- hydroxylated (-111) surface of monoclinic ZrO2, with 4.5 bridging OH groups per nm², MoO2Cl2 adsorbed on a full inhibitor layer of (dimethylamino)trimethylsilane (bound by SiMe3(NMe2) + H* → SiC3H9* + C2H7N; 3.0 per nm²), 1.33 nm² supercell: rev-vdW-DF2//r2SCAN+rVV10 (remark: not checked against measurements) adsorption energy of the intact molecule, negative when bound -0.25 eV
- a-SiO2 with a surface OH coverage of 4.1 per nm², MoCl5 adsorbed on a full inhibitor layer of trimethoxy(phenyl)silane (bound by SiPh(OMe)3 + H* → SiC8H11O2* + CH4O; 2.1 per nm²), 1.45 nm² supercell: HSE06-D3(BJ)//r2SCAN+rVV10 (remark: not checked against measurements; one patch of a glass that a learned potential made; the slab has a lower form) adsorption energy of the intact molecule, negative when bound -0.81 eV
- TiN (100), bare, chlorotrimethylsilane adsorbed, 1.16 nm² supercell: optB88-vdW//r2SCAN+rVV10 (remark: not checked against measurements; its electronic state is in doubt) adsorption energy of the intact molecule, negative when bound -0.71 eV
- a-HfO2 with a surface OH coverage of 6.7 per nm², (cyclopentadienyl)tris(dimethylamido)hafnium adsorbed on a full inhibitor layer of butylamine (bound by BuNH2 + OH* → C4H10N* + H2O; 4.2 per nm²), 1.19 nm² supercell: r2SCAN+rVV10 (remark: not checked against measurements; one patch of a glass that a learned potential made) adsorption energy of the intact molecule, negative when bound -0.84 eV
- clean (0001) facet of Ru, tricarbonyl(1,3-cyclohexadiene)ruthenium adsorbed on a full inhibitor layer of bis(dimethylamino)dimethylsilane (bound by SiMe2(NMe2)2 → SiC6H17N2* + ½ H2; 1.9 per nm²), 1.57 nm² supercell: optB88-vdW//r2SCAN+rVV10 (remark: not checked against measurements; it binds more strongly between the inhibitors) adsorption energy of the intact molecule, negative when bound -0.72 eV
- a-Si3N4 with an areal density of 4.3 per nm² for NH2 and 4.3 per nm² for NH, hydridodimethylaluminium adsorbed, 1.16 nm² supercell: r2SCAN+rVV10 (remark: not checked against measurements; one patch of a glass that a learned potential made; the slab has a lower form) adsorption energy of the intact molecule, negative when bound -1.87 eV
- a-TiO2 with a surface OH coverage of 4.1 per nm², tricarbonyl(trimethylenemethane)ruthenium adsorbed on a full inhibitor layer of acetylacetone (enol) (bound by Hacac + OH* → C5H7O2* + H2O; 2.0 per nm²), less one molecule per cell,, 1.46 nm² supercell: rev-vdW-DF2//r2SCAN+rVV10 (remark: not checked against measurements; one patch of a glass that a learned potential made) adsorption energy of the intact molecule, negative when bound -0.62 eV
- amorphous Ta2O5 with 4.7 OH per nm², tetrakis(dimethylamido)hafnium adsorbed on a full inhibitor layer of ethanol (bound by EtOH + OH* → C2H5O* + H2O; 4.7 per nm²), less one molecule per cell,, 1.27 nm² cell: HSE06-D3(BJ)//r2SCAN+rVV10 (remark: not checked against measurements; one patch of a glass that a learned potential made; the slab has a lower form) adsorption energy of the intact molecule, negative when bound -1.91 eV